Calculated properties

With HISS, we obtain for an Al-site vacancy in α-aluminium oxide (space group R-3c, No. 167) (net spin 2 μB at charge -1 and 1 μB at charge -2, in a metastable form at charge -1) (remark: such values missed their lab check) a vertical emission energy if radiative (electron capture at charge -1) of 5.57 eV, a vertical photoionization energy (electron release from charge -2) of 8.86 eV, a vertical emission energy if radiative (hole capture at charge -2) of 0.59 eV and a vertical photoionization energy (hole release from charge -1) of 3.88 eV.
With DFT-r2SCAN, we obtain for diffusion of the interstitial C along the coincidence interface of tetragonal WSi2(110) with Ti-terminated TiN(111) (matched at 4:9 surface cells, rotated by 0.2°, TiN strained by 1.2% and 0.4%) (remark: this method missed its lab check; an idealized interface) a migration barrier (along [-111]) of 2.08 eV, a migration barrier (in the plane, perpendicular to [-111]) of 2.08 eV, a migration barrier in the easiest direction minus the bulk's of 1.20 eV and a migration barrier in the easiest direction minus the bulk's, plus the segregation energy of -2.70 eV.
Calculations on Si replacing Hf in monoclinic hafnium dioxide (space group P21/c, No. 14) (charge 0, C1 symmetry, local vibrational mode: the 2nd highest of 2, mainly a stretch of O-Si) with DFT-r2SCAN (remark: may lie within the host's longitudinal optical band) yield a share of the mode's kinetic energy (on an O 1.66 Å from the defect's Si) of 0.58, a share of the mode's kinetic energy (on the defect's Si) of 0.23 and a share of the mode's kinetic energy (on an O 1.72 Å from the defect's Si) of 0.04.
Calculations on Ge-Cl cleavage by OH⁻(aq) in Ge(OH)3-Cl (3 further explicit waters, etchant at 1 mol/L, associative path) with LC-ωPBE-D3(BJ)/SMD//B3LYP-D4 (remark: this method missed its lab check) yield a Gibbs energy of the reactant complex relative to the separated reactants (25 °C) of -17.5 kJ/mol, a Gibbs energy of the first intermediate relative to the separated reactants (adduct, 25 °C) of 15.4 kJ/mol, a Gibbs energy of the second intermediate relative to the separated reactants (adduct, 25 °C) of 19.8 kJ/mol and a Gibbs energy of the product complex relative to the separated reactants (25 °C) of -72.7 kJ/mol.